First-principles data

r2SCAN+rVV10 gives a C atom (in C6H14O3V; bonded to 3 H and C; one of 4 alike) of the adsorbed product of the step N-H* + VO(OiPr)3 → N-VO(OiPr)2* + iPrOH on NH2- and NH-covered beta-phase Si3N4(0001) (6.0 and 6.0 per nm², respectively) (surface coverage 0.67 nm⁻²) (remark: the product may have lower forms) a length of the C–H bond of 1.09 Å, a bond length d(C-C) of 1.52 Å and a perpendicular height above the outermost heavy atom of the adsorbate-free substrate of 3.3 Å.
r2SCAN+rVV10 predicts that a C atom (in C10H10O3Sc; bonded to H, 2 C and Sc; C-C 1.47 to 1.52 Å, C-Sc 2.31 Å) of the adsorbed product of the step O-Sc(C5H5)2* + O3 → O-Sc(C5H5)(C5H5O3)* (earlier: ScCp3 binds at O-H and loses Cp as CpH) on α-cristobalite SiO2(101) with 4.9 single silanols per nm² (coverage 0.61 per nm²) (remark: the product may have lower forms) has a length of the C–H bond of 1.10 Å and a perpendicular height above the outermost heavy atom of the adsorbate-free substrate of 2.1 Å.
r2SCAN+rVV10 predicts that a C atom (bonded to H and 2 C; one of 2 alike) of intact adsorbed (1,3-cyclohexadiene)(methylcyclopentadienyl)iridium on Ir(111) with a quarter monolayer of O adsorbed at fcc hollows in a (2×2) pattern (surface coverage 0.98 nm⁻²) (remark: partly dissociated, with a bond stretched by over 18%; a bond of the surface opens) has a length of the C–H bond of 1.08 Å, a shortest C–C bond of 1.36 Å, a longest C-C bond distance of 1.46 Å and a perpendicular height above the outermost heavy atom of the adsorbate-free substrate of 1.6 Å.